Q: What does r2SCAN give for triclinic Hf3O8Zr (space group P1)?
A: The crystallographic density D_x is 9.33 g cm⁻³, the energy relative to competing phases is 20 meV/atom and the cohesive energy E_c is 7.73 eV atom⁻¹.

Q: What does r2SCAN give for PrPd4Te2 (space group P42/mnm)?
A: The crystallographic density D_x is 9.72 g cm⁻³, the energy relative to competing phases is -26 meV/atom and the total DOS at the Fermi energy is 0.54 per eV per atom.

Task: estimate the r2SCAN result for orthorhombic Cd10In2NaPd (space group Ibam) (no spin).
Answer: crystallographic density D_x 7.64 g cm⁻³, cohesive energy E_c 1.60 eV atom⁻¹ and total DOS at the Fermi energy 0.192 per eV per atom

Task: estimate the r2SCAN result for tetragonal In2NTi6 (space group I4/mmm).
Answer: crystallographic density D_x 6.06 g cm⁻³, energy relative to competing phases 39 meV/atom, cohesive energy E_c 4.80 eV atom⁻¹ and total DOS at the Fermi energy 0.54 per eV per atom

Q: What does r2SCAN give for hexagonal LiMgN6V4 (space group P6_322)?
A: The crystallographic density D_x is 5.20 g cm⁻³, the energy relative to competing phases is 20 meV/atom, the cohesive energy E_c is 5.41 eV atom⁻¹ and the total DOS at the Fermi energy is 0.13 per eV per atom.

Task: estimate the r2SCAN+rVV10 result for Y3Sb2Te3 (space group I4/mmm).
Answer: crystallographic density D_x 6.21 g cm⁻³, energy relative to competing phases 36 meV/atom, cohesive energy E_c 4.67 eV atom⁻¹ and total DOS at the Fermi energy 0.16 per eV per atom

Q: What does PBEsol give for tetragonal MoZr4 (space group I4/m)?
A: The crystallographic density D_x is 7.44 g cm⁻³, the energy relative to competing phases is 11 meV/atom and the total DOS at the Fermi energy is 1.27 per eV per atom.

Task: estimate the r2SCAN+rVV10 result for triclinic Cs4S2SeTe3 (space group P1).
Answer: crystallographic density D_x 4.53 g cm⁻³

Q: What does r2SCAN+U give for monoclinic Cu6LuO22Ta7 (space group C2)?
A: The crystallographic density D_x is 8.41 g cm⁻³ and the energy relative to competing phases is 66 meV/atom.

Task: estimate the r2SCAN result for tetragonal Ca3Mn4NaSn4 (space group P4mm).
Answer: crystallographic density D_x 4.64 g cm⁻³, energy relative to competing phases 17 meV/atom, cohesive energy E_c 3.21 eV atom⁻¹ and total DOS at the Fermi energy 0.37 per eV per atom

Q: What does r2SCAN give for HfTi2Nb4 (space group R-3m)?
A: The crystallographic density D_x is 8.34 g cm⁻³, the energy relative to competing phases is 58 meV/atom, the cohesive energy E_c is 5.86 eV atom⁻¹ and the total DOS at the Fermi energy is 1.26 per eV per atom.

Task: estimate the r2SCAN result for tetragonal HfN4TiZr2 (space group P4/mmm).
Answer: crystallographic density D_x 8.46 g cm⁻³, energy relative to competing phases 75 meV/atom, cohesive energy E_c 7.08 eV atom⁻¹ and total DOS at the Fermi energy 0.37 per eV per atom